Computed values

Within optB88-vdW//rev-vdW-DF2, the step MoBr4* + H* → MoBr3* + HBr* on the Si-terminated (112) facet of the tetragonal phase of MoSi2 (remark: the same calculation in rev-vdW-DF2 missed its lab check; only an estimate, as no saddle converged; further bonds break past the saddle) is found to have an activation barrier from the separately adsorbed reactants of 1.45 eV.
Within DFT (LDA), wurtzite Al0.75Sc0.25N containing 16.7 at.% gallium relative to total cations ((0001) film, +2% biaxial strain, Al28Sc12Ga8N48 SQS cell, homogeneous polarization switching via the h-BN-like structure) (remark: not checked against measurements) is found to have a switching barrier of 169.7 meV per formula unit and an energy of the reversed state relative to the start, with the dopants left in place of 4.1 meV per formula unit.
Within DFT-HSE06, the point defect Co(i) in diamond cubic silicon [Fd-3m, no. 227] (charge +1, spin 1, about Td symmetry, nucleus: Si with 4 Si at 2.35 to 2.36 Å, 4.78 Å from the atom with the most spin, mean of 4 alike) (remark: the isotropic part lacks core polarization) is found to have a principal ²⁹Si hyperfine value (smallest in size) of 2.57 MHz, a principal ²⁹Si hyperfine value (middle in size) of 2.57 MHz and a principal ²⁹Si hyperfine value (largest in size) of 2.69 MHz.
Within r2SCAN+rVV10//rev-vdW-DF2, SiH3OC(CH3)(CHC(CH3)(O))* → SiH2OC(CH3)(CHC(CH3)(O))* + H* on Mo(110) (remark: not checked against measurements; a lower, chelated state may have been missed) is found to have a reaction energy (each species adsorbed separately) of -0.47 eV.
SiF3 adsorbed on δ-Ni2Si(100) (b < a < c setting) with Ni termination was studied in optB88-vdW//rev-vdW-DF2 (remark: the same calculation in rev-vdW-DF2 missed its lab check), where its formation energy (against HF(g), SiH4(g) and H2(g)) equals -4.93 eV.
Within DFT-r2SCAN, O vacancy with 2 added F atoms near the amorphous Al2O3/amorphous SiO2 interface (in the amorphous Al2O3, 0.6 Å away from interface 1) (remark: one site in one model; a lower structure may be missing; not checked against measurements) is found to have a binding energy (positive if bound) relative to 2 separate atoms of interstitial F 4.7 Å into the amorphous SiO2 (Fermi level at the VBM of amorphous Al2O3) of 4.05 eV.
the gas-phase ion-pair formation e⁻ + Rh(allyl)3 → Rh(allyl)2⁺ + allyl⁻ + e⁻ was studied in PBE0-D3(BJ)//ωB97X-D3(BJ) (remark: not checked against measurements), where its thermochemical threshold energy at 0 K equals 7.86 eV.
Within r2SCAN+rVV10, the etch step CCl4(g) → CCl3 (near the surface, with no covalent bond to it) + Cl (on 3 Mo) (CCl4 breaking its C-Cl bond) on monolayer MoS2, with one top S in 16 missing (1.40 nm² surface cell) is found to have a Bader charge of the reacting Mo atom at the transition state of 1.23 e, a Bader charge of the reacting C atom at the transition state of 0.44 e and a Bader charge of the reacting Cl atom at the transition state of -0.34 e.